Calculations on an O atom (bonded to 1 In, 1 Ga and 1 Zn; 2.77 Å from the defect) at an O vacancy with one H 3.2 Å away (charge -1; as H on metal; the missing O was bonded to 3 In and 1 Ga; the metals nearest to the vacant site are Zn at 1.4 Å, In at 1.8 Å, In at 2.3 Å, Ga at 3.0 Å and Ga at 3.5 Å) in underdense amorphous InGaZnO4 of density 5.53 g/cm³ with LAK on r2SCAN geometries (remark: such values missed their lab check; a learned potential made the glass; metals trap two of the electrons, and in HSE06 such forms are almost never as stable as charge +1; includes a lasting rearrangement of the glass; the sign means little, as η is near 1) yield a NQCC C_Q for ¹⁷O of -4.87 MHz.
With LAK on r2SCAN geometries, we obtain for an In atom (bonded to 6 O; 2.64 Å from the defect) at interstitial H (charge +1; as a hydroxyl; nearest metals Ga at 2.5 Å, In at 2.6 Å, In at 2.7 Å, In at 2.8 Å and In at 2.8 Å) in amorphous In-Ga-Zn oxide (In:Ga:Zn = 3:2:1) (remark: such values missed their lab check, which had only other elements; a learned potential made the glass) a ¹¹⁵In quadrupolar coupling constant C_Q of 232 MHz.
With DD-PBE0 on HSE06 geometries, we obtain for the Cl–Cl complex (ClO–ClO) in corundum (Al2O3) (charge +1, spin 1/2, about C1 symmetry, nucleus: Al with 3 O at 1.78 to 1.80 Å, part of the defect and with the most spin) (remark: this charge is never the stable one) a ²⁷Al C_Q of 4.56 MHz and an atomic spin population (Voronoi partitioning) of 0.389 electrons.
Calculations on the CHCCHCHO* fragmentation step giving CCHCHO* + CH* on an Pt(111) slab with harmonic transition-state theory on rev-vdW-DF2 (remark: this method missed its lab check on barriers; the saddle has no imaginary mode on a rigid slab) yield a log10(k_1/s⁻¹), forward step, T = 200 °C of 1.8, a log10(k_1/s⁻¹), forward step, T = 300 °C of 3.8, a log10(k_1/s⁻¹), forward step, T = 400 °C of 5.1 and a log10 of the backward rate constant in site⁻¹ s⁻¹ at 300 °C and unit coverages of -2.2.
Calculations on Mg on Hf's site next to interstitial Li in monoclinic HfO2 in P21/c (charge 0, spin 1/2, about C1 symmetry, nucleus: O with 1 Li at 1.97 Å and 3 Hf at 2.08 to 2.25 Å, 2.63 Å from the atom with the most spin) with r2SCAN on HSE06 geometries (remark: this charge is never the stable one) yield an atomic spin population (Voronoi partitioning) of 0.066 electrons.
Calculations on a Zn atom (bonded to 5 O at 2.04 to 2.25 Å) in amorphous indium-zinc oxide (1:2 In:Zn) (defect-free, melt-quenched sample 7) with r²SCAN (remark: such values missed their lab check; a learned potential made the glass) yield a ⁶⁷Zn NQCC (C_Q) of 13.2 MHz and a quadrupole asymmetry parameter η of 0.83.
With HSE06 on r2SCAN geometries, we obtain for an H on metal at interstitial H (charge -1) in In-Ga-Zn oxide (amorphous, 2:1:1 metal atomic ratio) (remark: such values missed their lab check, which had only other elements; a learned potential made the glass; some sites aren't minima in HSE06; some sites include a lasting rearrangement of the glass; most sites probably have a lower form) an average absolute quadrupolar coupling constant C_Q of H-2, 6 sites bonded to 1 In and 1 Ga of 0.055 MHz.
With HSE06 ΔSCF on r2SCAN geometries, we obtain for the Al–Ga complex (AlMg–GaMg) in Mg1 O1 (charge 0, atom: O with 1 Al at 1.93 Å, 4 Mg at 1.97 to 2.34 Å and 1 Ga at 2.34 Å, 1.9 Å from the defect) (remark: such values missed their lab check) an O 1s binding energy shift with respect to the pristine bulk of -0.44 eV.
With DD-PBE0 on HSE06 geometries, we obtain for the W–O complex (W(Hf)–O(i)) in Hf1 O4 Zr1 in Pc (polar orthorhombic phase, Hf and Zr in alternate (001) planes, charge -2, spin 1, about C1 symmetry, nucleus: Zr with 8 O at 2.06 to 2.87 Å, 3.51 Å from the atom with the most spin) (remark: not checked against measurements) a quadrupole interaction constant eQV_zz/h for zirconium-91 of -17.8 MHz.
With ωB97M-V//ωB97X-D3(BJ), we obtain for the product complex (PC) for the ligand exchange Hf(CH3)3F(g) + Al(CH3)3(g) → Hf(CH3)4(g) + Al(CH3)2F(g) (calculated as a singlet) (remark: not checked against measurements) an enthalpy relative to the separated reactants at 298 K of -77.6 kJ/mol.
Calculations on the reaction IrCl(CO)3* → IrCl(CO)2* + CO* on Ir(111) precovered with 5.8 NH per nm² (1.03 nm² cell) with rev-vdW-DF2 (remark: this method missed its lab check on clean surfaces' barriers; the layer rearranges into a higher form than its reference, and a lower one may exist) yield a transition-state energy referenced to the vapor-phase reactant of -2.51 eV and a transition-state destabilisation relative to the clean surface, both energies referenced to the gas (positive = less stable) of 0.80 eV.
With r²SCAN, we obtain for an In atom (bonded to 4 O and 1 H; to 5 O without the defect; 1.92 Å from the defect) at an O vacancy holding two H (charge +2; as one H on metal and a hydroxyl; the missing O was bonded to 2 In and 2 Zn; nearest metals In at 1.9 Å, Zn at 2.1 Å, Zn at 2.2 Å, Ga at 3.1 Å and In at 3.2 Å) in In-Ga-Zn oxide (amorphous, 1:1:4 metal atomic ratio) (remark: not checked against measurements; a learned potential made the glass; without the cell's charged background, about 0.2 eV higher per unit of positive charge; with the core hole its sign may differ) an initial-state In 1s core-level shift (CLS) from the mean In binding energy in the defect-free film of 0.30 eV and an initial-state ΔBE(In 1s) vs. the same atom without the defect of 0.61 eV.
With GGA-PBEsol, we obtain for the band of the Si-N stretch of NH2 bonded to Si (mixed with the antisymmetric Si-N stretch of NH bonded to two Si; 3 modes per cell) at the reacting site after the step N-H* + N-Hf(NH2)3* → (N)2Hf(NH2)2* + NH3 (earlier: HfCl4 binds at N-H and loses Cl as HCl, then NH3 replaces the grafted group's Cl with NH2, releasing HCl (three times)) on β-Si3N4(0001) with 6.0 NH2/nm² and 6.0 NH/nm² (1.5 nm² supercell) (remark: such values missed their lab check in r2SCAN+rVV10; the product may have lower forms; less sure, as it couples to atoms that were held) an intensity-weighted harmonic frequency ΣI_iω_i/ΣI_i of 839 1/cm.
With ωB97M-V//ωB97X-D3(BJ), we obtain for gaseous Pt(CO)2(NMe3) (name: dicarbonyl(trimethylamine)platinum) (remark: not checked against measurements) a VIE of 7.99 eV, an AIE of 7.02 eV, an adiabatic EA (anion relaxes to weakly associated fragments) of 0.46 eV and a vertical detachment energy (VDE) of the anion as a loosely bound fragment complex of 1.10 eV.
With PBEsol at r2SCAN's lattice, we obtain for the Ti–H complex (Ti(Al)–H(i)) in Al1 N1 (charge -1, Cs symmetry, local vibrational mode: the 2nd highest of 3) a wave number within the harmonic approximation of 1499 1/cm.
Calculations on (10-10) cleavage of Zr in P6_3/mmc (interlayer spacing 1.87 Å at the cleavage plane) with r²SCAN (remark: r2SCAN probably overstates the clean faces' magnetism) yield a cohesive stress at a rigid separation of 0.15 Å of 7.58 GPa, a cohesive stress at a rigid separation of 0.3 Å of 12.6 GPa, a cohesive stress at a rigid separation of 0.45 Å of 15.4 GPa, a cohesive stress at a rigid separation of 0.6 Å of 17.0 GPa, a cohesive stress at a rigid separation of 0.8 Å of 17.6 GPa and a cohesive stress at a rigid separation of 1.05 Å of 16.9 GPa.
With r2SCAN+rVV10, we obtain for the band of the bend of OH bonded to Si (mixed with the motion of the slab's own bonds; Si-O stretch of OH bonded to Si; the lower in wavenumber of 2 such; 2 modes per cell) at the reacting site before the step O-HfCl3* + MeNH2 → O-HfCl2(NHMe)* + HCl (earlier: HfCl4 binds at O-H and loses Cl as HCl) on low-cristobalite SiO2(101) (single-silanol coverage: 4.9 nm⁻²) (1.6 nm² supercell) (remark: less sure, as it couples to atoms that were held) a contrib. of named motion to band of 65 %.
With HSE06 on r2SCAN geometries, we obtain for an O atom (bonded to 3 Ga; 3.46 Å from the defect) at interstitial H (charge +1; as a hydroxyl; nearest metals Ga at 2.4 Å, Ga at 2.5 Å, Ga at 2.6 Å, Ga at 3.0 Å and Ga at 3.4 Å) in amorphous In-Ga oxide (In:Ga = 1:5) (remark: such values missed their lab check; a learned potential made the glass) a NQCC C_Q for ¹⁷O of 5.82 MHz.
Calculations on Ru impurity in Al1 Rh1 in Pm-3m (element-rich limits at μ_i = μ_i(pure element) or where a vacancy formation energy reaches zero, other compounds neglected) with PBEsol on r2SCAN geometries (remark: the same calculation in r2SCAN missed its lab check) yield a Q (V_Rh mechanism, equilibrium, Rh-rich, from the most stable site) of 6.04 eV and an activation energy for Rh-vacancy-mediated diffusion at equilibrium under Al-rich conditions, referenced to the most stable site of 4.11 eV.
Calculations on Ga1 Ni1(100) in Pm-3m (Ga atom 1.23 Å below the topmost atom on the Ni-terminated side of a relaxed 17.3 Å thick (1×1) slab, other side Ga-terminated, cleaved between planes 1.44 Å apart) with r²SCAN (remark: r2SCAN probably overstates the clean faces' magnetism) yield an outward displacement from the ideal bulk position of 0.05 Å, a magnitude of the lateral shift from the unrelaxed bulk position of 0.00 Å, a Bader charge of 0.35 e and a closest Ga-Ni contact of 2.379 Å.
With ωB97M-V//ωB97X-D3(BJ), we obtain for the gas-phase dissociative electron attachment e⁻ + MoCl4(thf)2 → MoCl3(thf)2 + Cl⁻ (thf: tetrahydrofuran) (remark: not checked against measurements) a reaction threshold energy from thermochemistry at 0 K of -0.75 eV.
Calculations on acetylacetone (enol) adsorbed on GaN(0001), with H on three in four of the top Ga atoms (coverage 0.95 per nm², intact) with r2SCAN+rVV10 (remark: the slab has an unscreened polarization field; at best metastable, as a reacted form is lower in r2SCAN+rVV10; a bond of the surface opens) yield a net Bader charge of the adsorbate of 0.01 e and a vacuum level shift upon adsorption of -2.00 eV.
Calculations on the reaction OH* + AcOH → OAc* + H2O (surface group's replacement) on hydroxylated anatase TiO2(001), with 4.7 terminal OH per nm² (1.28 nm² cell) with HSE06-D3(BJ)//r2SCAN+rVV10 (remark: not checked against measurements) yield a ΔE_ads before reaction (negative if bound) of -0.96 eV, a reaction energy after desorption of the gaseous product, relative to the separated reactants of 0.04 eV, an energy of reaction from isolated reactants to isolated products, at the best site identified of -0.14 eV, a product-complex energy relative to the separated reactants (products adsorbed, not yet desorbed) of -0.60 eV and an energy cost of desorbing the gaseous product from the surface of 0.64 eV.
Calculations on the Cl–Mg complex (ClO–MgZr) in monoclinic ZrO2 in P2_1/c (charge -2, spin 1/2, on the O site with 3 Zr at a mean 2.09 Å, about C1 symmetry, nucleus: Zr with 7 O at 2.05 to 2.29 Å, 3.29 Å from the atom with the most spin) with HSE (remark: hardly checked against measurements for such a metal; much of the isotropic part may be the PAW potential's error; the isotropic part is numerically unsure by about 3 MHz; the orbital term is left out, and may be large; the isotropic part lacks core polarization) yield an A(⁹¹Zr) principal value (smallest in magnitude) of 4.70 MHz, a ⁹¹Zr hyperfine interaction tensor eigenvalue of second-largest magnitude of 7.08 MHz and a largest-magnitude principal value of the ⁹¹Zr hyperfine tensor of 8.86 MHz.
With r2SCAN ΔSCF on r2SCAN+rVV10 geometries, we obtain for an O atom (in C2H6GaO3; bonded to 2 O; accepting an H bond from O) of the adsorbed product of the step O-GaMe2* + O3 → O-GaMe(OOOMe)* (earlier: GaMe3 binds at O-H and loses Me as CH4) on hydroxylated β-Ga2O3(010), with 5.8 terminal OH and 5.8 bridging OH per nm² (coverage 0.73 per nm²) (remark: its lab check passed, but had no case like this; the product may have lower forms) an O 1s BE shift from the substrate line (initial-state part only) of 3.59 eV.
With GGA-PBEsol, we obtain for Cl occupying an interstitial site at a ⟨100⟩ dislocation of edge character in W in Im-3m (b = ⟨100⟩, line direction ⟨011⟩, slip plane (011), defect spacing of 8.9 Å along the line) a Cl nearest-neighbour distance at the dislocation core of 2.43 Å, a Löwdin atomic charge of Cl at the dislocation core of 0.19 e, a core-centre distance of the minimum-energy site of 1.2 Å and a percentage excess in Voronoi volume at its preferred site in the pristine core of 10.9 %.
Calculations on a Ga atom (in C2H5Ga; bonded to C, and to 3 Pd of the surface) of reacted GaEt3 (split into C2H5Ga (on Pd) and 2 × C2H5 (on Pd)) on clean Pd(111) (surface coverage 0.95 nm⁻²) with PBEsol ΔSCF on r2SCAN+rVV10 geometries (remark: not checked against measurements; other products may be lower) yield a ΔBE Ga 2p3/2 + φ (ref. Ga bonded to 3 C in gaseous GaEt3, φ of the adsorbate-free surface) of -1.10 eV.
Calculations on a near-interfacial O vacancy in the am-Al2O3/ZnO(11-20) heterostructure (at a depth of 4.2 Å in amorphous Al2O3 from interface 1, 3-fold coordinated by Al) with HSE (remark: one site in one model) yield a total spin moment in charge state +1 of 1 μ_B, a shortest Al···Al separation across the vacancy, charge state +1 of 3.13 Å and a largest atomic Hirshfeld spin population, on Al, charge state +1 of 0.32 μ_B.
With r²SCAN, we obtain for Mo2C in Pbcn (ζ-Fe2N-type structure, axes a < c < b, in tension along [001], other stresses relaxed) (remark: past the first instability in r2SCAN) a minimum acoustic wave modulus ρv_min² (15% strain in tension) of 32.4 GPa and a minimum acoustic wave modulus ρv_min² (17.5% strain in tension) of 17.8 GPa.
Calculations on the ligand transfer O* + SO2Cl2 → O-SO2Cl* + Cl*, which hands Cl to a top Co atom (originally bonded to 5 O) on clean CoO(100) surface (surface unit cell of 1.42 nm²) with RPBE//r2SCAN+rVV10 (remark: not checked against measurements; includes a rearrangement of the surface) yield an E(product) − E(separated reactants) of -1.09 eV.
Calculations on the uncharged aqueous species [VOF(OH)(H2O)3] (distorted octahedral geometry, doublet spin state) with ωB97M-V/SMD//B3LYP-D4 with no outer waters yield a V partial atomic charge (IAO) of 1.45 e, an IAO charge on the F ligand of -0.68 e, a mean IAO partial charge on the H₂O ligands of 0.14 e, an IAO charge on the hydroxide ligand of -0.58 e, an IAO charge on the oxo ligand of -0.61 e and a max q_IAO(H) of 0.440 e.
With r²SCAN, we obtain for migration of the Ir interstitial in B2 Zr1 in P6/mmm a net Bader charge of the Ir atom in the transition state of -1.88 e, a m_Ir at the TS of 0 μ_B, a transition-state relaxation volume of 32.3 Å^3 and a minimum Ir-B distance at the transition state of 1.75 Å.